Task: estimate the HSE06 hybrid DFT result for In$_{2}$TiF$_{8}$ in C2/m, no. 12.
Answer: computed band gap E$_{g}$ 2.96 eV